{"formula": "Rb₃Ca₂H₇", "sg": "I4/mmm, tetragonal", "xc": "PBE", "calculated E_g [eV]": 3.23}
{"formula": "KZnSb", "sg": "P63/mmc", "xc": "PBE", "net magnetization [Bohr magnetons per atom]": 0.00}
{"formula": "LiCu₂Si", "sg": "Fm3̄m, cubic", "xc": "the RPA on formation and cohesion (on PBEsol's orbitals)", "ΔE_f^RPA [eV/atom]": -0.20, "cohesive energy in the random-phase approximation [eV/atom]": 3.26}
{"formula": "NaAu₃Hf₃O₈", "sg": "R3̄m, rhombohedral", "xc": "r2SCAN", "density [g/cm^3]": 9.39, "decomposition energy (negative if stable) [meV atom⁻¹]": 160, "E_coh per atom [eV/atom]": 5.90}
{"formula": "rutile titanium dioxide", "sg": "P4₂/mnm, tetragonal", "xc": "r2SCAN+rVV10", "net magnetization [Bohr magnetons per atom]": 0.00}
{"formula": "β-osmium tetraphosphide", "sg": "P1̄, triclinic", "xc": "HSE06", "calculated E_g (direct) [eV]": 2.22, "experiment": "band gap = 0.6 eV (h, triclinic, powder, 450 to 500 K, thermal gap, twice the resistivity activation energy, resistivity vs temperature)"}
{"formula": "Rb₃AuTe₂", "sg": "R3̄c, rhombohedral", "xc": "PBE", "enthalpy of formation [eV/atom]": -0.89}
{"formula": "FeRhO₂(OH)₂", "sg": "P2₁/c, monoclinic", "xc": "r2SCAN", "enthalpy of formation [eV/atom]": -1.21}
{"formula": "ThCoSi₂", "sg": "Cmcm, orthorhombic", "xc": "r2SCAN", "net magnetization [Bohr magnetons per atom]": 0.00}
{"formula": "double perovskite LiBa2ReO6", "sg": "Fm-3m", "xc": "r2SCAN", "r2SCAN high-frequency relative permittivity": 4.30}
{"formula": "Hg₂S", "sg": "Pnma, orthorhombic", "xc": "r2SCAN+rVV10", "enthalpy of formation [eV/atom]": -0.08}
{"formula": "Ba₂FeSnO₆", "sg": "P4mm, tetragonal", "xc": "r2SCAN", "enthalpy of formation [eV/atom]": -2.30}
{"formula": "CsCuCdS₂", "sg": "I4̄m2, tetragonal", "xc": "HSE06", "calculated E_g (direct) [eV]": 2.32}
{"formula": "Ce₃Al₂Si₄", "sg": "Amm2, orthorhombic", "xc": "PBE", "largest local moment [μ_B]": 0.74, "μ_0M_s [T]": 0.15, "modulus of the electron spin polarization P(E_F) [%]": 51, "energetic preference for ferromagnetism over the lowest-lying alternative ordering [meV per magnetic atom]": 1}
{"formula": "antiferroelectric sodium cyanide", "xc": "PBE", "calculated E_g [eV]": 5.09}
{"formula": "TiRuIrO₆", "sg": "P4₂nm, tetragonal", "xc": "r2SCAN", "density [g/cm^3]": 7.62, "decomposition energy (negative if stable) [meV atom⁻¹]": 59, "E_coh per atom [eV/atom]": 5.68, "density of states at the Fermi level [per eV per atom]": 0.07}